DFT results

formula  system  functional  remark  result
a-In–Ga–Zn–O with cation ratio In:Ga:Zn = 1:4:1  Ga atom (bonded to 4 O; 3.89 Å from the defect) at interstitial H (charge -1; as H on metal; nearest metals Ga at 1.6 Å, Ga at 1.7 Å, Ga at 2.9 Å, Ga at 3.1 Å and Ga at 3.2 Å)  r²SCAN  such values missed their lab check; a learned potential made the glass; usually not the lowest form at this charge  C_Q (e²qQ/h) of ⁷¹Ga -17.4 MHz; EFG asymmetry parameter η 0.69
InGaZnO4 (amorphous, low density, 5.53 g/cm³)  Ga atom (bonded to 4 O; 2.31 Å from the defect) at interstitial H (charge -1; as a hydroxyl; nearest metals Ga at 2.3 Å, Zn at 2.6 Å, In at 2.8 Å, In at 2.8 Å and Zn at 2.9 Å)  LAK on r²SCAN geometries  such values missed their lab check; a learned potential made the glass; it may ionize in a larger cell; metals trap two of the electrons, and in HSE06 such forms are almost never as stable as charge +1; includes a lasting rearrangement of the glass  C_Q (e²qQ/h) of ⁷¹Ga -19.9 MHz
amorphous Ga-Zn-O with Ga:Zn = 5:1  Ga atom (bonded to 4 O; 2.86 Å from the defect) at an O vacancy holding one H (charge -1; as H on metal; the missing O was bonded to 2 Ga and 1 Zn; nearest metals Ga at 1.2 Å, Ga at 1.8 Å, Zn at 2.5 Å, Ga at 3.3 Å and Ga at 3.3 Å)  HSE06 on r²SCAN geometries  such values missed their lab check; a learned potential made the glass; metals trap two of the electrons, and in HSE06 such forms are almost never as stable as charge +1  C_Q (e²qQ/h) of ⁷¹Ga 29.3 MHz
amorphous Ga-Zn-O with Ga:Zn = 1:5  Ga atom (bonded to 4 O; 3.73 Å from the defect) at an O vacancy holding one H (charge -1; as H on metal; the missing O was bonded to 4 Zn; nearest metals Zn at 1.4 Å, Zn at 1.6 Å, Zn at 1.8 Å, Zn at 2.2 Å and Zn at 3.6 Å)  r²SCAN  such values missed their lab check; a learned potential made the glass; metals trap two of the electrons, and in HSE06 such forms are almost never as stable as charge +1  C_Q (e²qQ/h) of ⁷¹Ga 11.4 MHz; EFG asymmetry parameter η 0.29